Calculated properties

## non-crystalline In–Ga–Zn oxide with [In]:[Ga]:[Zn] = 4:1:1, O atom (neighbours Zn at 1.93 Å (which has 4 O), In at 2.11 Å (6 O), In at 2.15 Å (5 O), In at 2.53 Å (4 O); 3.1 Å from the defect) at an O vacancy (charge 0; the missing O was bonded to 4 In; nearest metals In at 1.8 Å, In at 2.1 Å, In at 2.2 Å, In at 2.8 Å and In at 3.5 Å)
LAK on r2SCAN geometries results
remark: such values missed their lab check; a learned potential made the glass; includes a lasting rearrangement of the glass
¹⁷O NMR quadrupolar coupling parameter C_Q: 2.88 MHz
η (EFG): 0.68

## amorphous In-Zn oxide (In:Zn = 1:1), O atom (bonded to 2 In and 1 Zn; 1.52 Å from the defect) at interstitial H (charge +1; as a hydroxyl; nearest metals Zn at 2.5 Å, In at 2.6 Å, In at 2.6 Å, In at 2.7 Å and In at 3.1 Å)
r²SCAN results
remark: such values missed their lab check; a learned potential made the glass; includes a lasting rearrangement of the glass
¹⁷O NMR quadrupolar coupling parameter C_Q: 2.95 MHz
η (EFG): 0.30

## non-crystalline In–Ga–Zn oxide with [In]:[Ga]:[Zn] = 2:1:3, O atom (bonded to 3 In and 1 Zn; 3.26 Å from the defect) at an O vacancy holding one H (charge +1; as H on metal; the missing O was bonded to 2 In and 1 Ga; nearest metals In at 2.1 Å, In at 2.3 Å, Ga at 2.7 Å, Zn at 3.0 Å and Ga at 3.2 Å)
HSE06 on r2SCAN geometries results
remark: such values missed their lab check; a learned potential made the glass; includes a lasting rearrangement of the glass
¹⁷O NMR quadrupolar coupling parameter C_Q: -3.39 MHz

## amorphous In-Ga mixed oxide with a molar In-to-Ga ratio of 1:2, O atom (bonded to 1 In and 2 Ga at 1.83 to 2.12 Å) (the higher in coupling of 2 such), undefected host, quenched structure no. 8
LAK on r2SCAN geometries results
remark: such values missed their lab check; a learned potential made the glass
¹⁷O NMR quadrupolar coupling parameter C_Q: 5.81 MHz

## amorphous In-Ga mixed oxide with a molar In-to-Ga ratio of 3:1, O atom (bonded to 2 In and 1 Ga; to 3 In and 1 Ga without the defect; 2.62 Å from the defect) at an O vacancy (charge 0; the missing O was bonded to 3 In and 1 Ga; nearest metals In at 1.5 Å, In at 2.4 Å, Ga at 2.5 Å, In at 2.6 Å and In at 2.8 Å)
LAK on r2SCAN geometries results
remark: such values missed their lab check; a learned potential made the glass; it may ionize in a larger cell; includes a lasting rearrangement of the glass; the sign means little, as η is near 1
¹⁷O NMR quadrupolar coupling parameter C_Q: -2.96 MHz

## non-crystalline In–Ga–Zn oxide with [In]:[Ga]:[Zn] = 1:2:1, O atom (bonded to 1 In, 1 Ga and 1 Zn at 1.88 to 2.07 Å), undefected host, quenched structure no. 7
r2SCAN with semicore states results
remark: such values missed their lab check; a learned potential made the glass
¹⁷O NMR quadrupolar coupling parameter C_Q: 5.82 MHz

## amorphous In-Ga-Zn oxide (In:Ga:Zn = 2:3:1), O atom (bonded to 1 In and 2 Ga; 2.84 Å from the defect) (the lower in coupling of 2 such) at an O vacancy holding two H (charge 0; as two H on metals; the missing O was bonded to 1 In and 2 Ga; nearest metals Ga at 1.8 Å, In at 2.2 Å, Ga at 2.4 Å, Ga at 3.4 Å and Ga at 3.8 Å)
LAK on r2SCAN geometries results
remark: such values missed their lab check; a learned potential made the glass
¹⁷O NMR quadrupolar coupling parameter C_Q: 4.11 MHz

## amorphous Ga-Zn mixed oxide with a molar Ga-to-Zn ratio of 1:2, O atom (bonded to 1 Ga and 2 Zn; 1.89 Å from the defect) at interstitial H (charge +1; as a hydroxyl; nearest metals Ga at 2.5 Å, Zn at 2.5 Å, Zn at 2.8 Å, Ga at 3.0 Å and Zn at 3.3 Å)
HSE06 on r2SCAN geometries results
remark: such values missed their lab check; a learned potential made the glass; includes a lasting rearrangement of the glass
¹⁷O NMR quadrupolar coupling parameter C_Q: 4.02 MHz